- Li11Co6O18 in Fdd2: r2SCAN+U average volume per atom 8.1 Å^3/atom